Computed values

1. NaLiGaSbS<sub>4</sub> (P2/m): PET-OMAD-S (machine-learned potential) (remark: without LO-TO splitting) maximum zone-center phonon frequency (no LO-TO splitting) 298 cm-1
2. MgCdBe2Te4 (P3m1): PET-OMat-S (machine-learned potential) (remark: without LO-TO splitting) maximum zone-center phonon frequency (no LO-TO splitting) 464 cm-1
3. Mg<sub>6</sub>SnO<sub>8</sub> (Fm-3m): rigid-ion Morse (force field) (remark: without LO-TO splitting) maximum zone-center phonon frequency (no LO-TO splitting) 804 cm-1
4. GaAl<sub>4</sub>P<sub>5</sub> (I-4m2): GFN1-xTB (tight binding) (remark: without LO-TO splitting) maximum zone-center phonon frequency (no LO-TO splitting) 420 cm-1
5. C4H5BrClN3 (P-1), at 1.5 GPa: rVV10 (remark: without LO-TO splitting) maximum zone-center phonon frequency (no LO-TO splitting) 3397 cm-1
6. SrSiNbVO<sub>8</sub> (P3): PET-OMat-S (machine-learned potential) (remark: without LO-TO splitting) maximum zone-center phonon frequency (no LO-TO splitting) 1010 cm-1
7. C<sub>8</sub>H<sub>18</sub>N<sub>2</sub>O<sub>4</sub> (C2/m), P = 3 GPa: rVV10 (remark: without LO-TO splitting) maximum zone-center phonon frequency (no LO-TO splitting) 3085 cm-1
8. C<sub>10</sub>H<sub>6</sub>Tl<sub>2</sub>F<sub>4</sub>N<sub>4</sub> (C2/m): rVV10 (remark: without LO-TO splitting) maximum zone-center phonon frequency (no LO-TO splitting) 3237 cm-1
9. V7Pt (I4/mmm): MACE-MPA-0 (machine-learned potential) (remark: without LO-TO splitting) maximum zone-center phonon frequency (no LO-TO splitting) 272 cm-1
10. HgCd<sub>4</sub>S<sub>2</sub>Te<sub>3</sub> (R3m): PET-OMAD-S (machine-learned potential) (remark: without LO-TO splitting) maximum zone-center phonon frequency (no LO-TO splitting) 274 cm-1
11. K2LiSb (Cmcm): PET-MAD-S 1.6 (machine-learned potential) (remark: without LO-TO splitting) maximum zone-center phonon frequency (no LO-TO splitting) 457 cm-1
12. NaFeP (P4/nmm): DFT-PBEsol (remark: without LO-TO splitting) maximum zone-center phonon frequency (no LO-TO splitting) 412 cm-1
13. TlGaSeTe (P-6m2): MACE-MPA-0+D3(BJ) (machine-learned potential) (remark: without LO-TO splitting) maximum zone-center phonon frequency (no LO-TO splitting) 258 cm-1
14. V<sub>3</sub>Co<sub>2</sub> (P4/mmm): PET-OMat-S (machine-learned potential) (remark: without LO-TO splitting) maximum zone-center phonon frequency (no LO-TO splitting) 316 cm-1
15. AgCu<sub>8</sub> (C2/m): PET-OMat-S (machine-learned potential) (remark: without LO-TO splitting) maximum zone-center phonon frequency (no LO-TO splitting) 217 cm-1
16. Ca<sub>3</sub>MgO (Pm-3m): DFT-HSE06 (remark: without LO-TO splitting) maximum zone-center phonon frequency (no LO-TO splitting) 261 cm-1
17. PdCoNi<sub>4</sub> (Pmmm): MACE-MPA-0 (machine-learned potential) (remark: without LO-TO splitting) maximum zone-center phonon frequency (no LO-TO splitting) 245 cm-1
18. InSbS<sub>2</sub> (C2/m): PET-OMat-S (machine-learned potential) (remark: without LO-TO splitting) maximum zone-center phonon frequency (no LO-TO splitting) 318 cm-1
19. MgAu<sub>2</sub>SiTe<sub>4</sub> (I-42m): PET-OMat-S+D3(BJ) (machine-learned potential) (remark: without LO-TO splitting) maximum zone-center phonon frequency (no LO-TO splitting) 338 cm-1
20. TaNbMo<sub>2</sub> (Pmmm), under biaxial strain of -3% in the (010) plane, other dimensions fixed: DFT-r2SCAN (remark: without LO-TO splitting) maximum zone-center phonon frequency (no LO-TO splitting) 282 cm-1
21. YNi<sub>4</sub>Ga<sub>2</sub>Al (R-3m): SevenNet-0 (machine-learned potential) (remark: without LO-TO splitting) maximum zone-center phonon frequency (no LO-TO splitting) 362 cm-1
22. Y<sub>2</sub>Zr<sub>2</sub>Rh<sub>3</sub> (R-3m): MACE-MPA-0 (machine-learned potential) (remark: without LO-TO splitting) maximum zone-center phonon frequency (no LO-TO splitting) 188 cm-1
23. C16H10O4S10 (P-1), at 2 GPa: r2SCAN+D3(BJ) (remark: without LO-TO splitting) maximum zone-center phonon frequency (no LO-TO splitting) 3202 cm-1
24. NiCuAl3 (Imm2): PET-OMat-S (machine-learned potential) (remark: doubtful: it relaxed to a cell whose proportions differ from the given one's by over 8%; without LO-TO splitting) maximum zone-center phonon frequency (no LO-TO splitting) 389 cm-1